Calculated properties

crystal; space group; case; functional; minimum Ir–As interatomic distance in charge state +2 [Å]; displacement of Ir from the lattice site in charge state +2 [Å]; minimum Ir–As interatomic distance in charge state +1 [Å]; displacement of Ir from the lattice site in charge state +1 [Å]
InAl3As4; P-43m; Ir on In's site, an ordered alloy; r²SCAN; 2.40; 0.02; 2.41; 0.06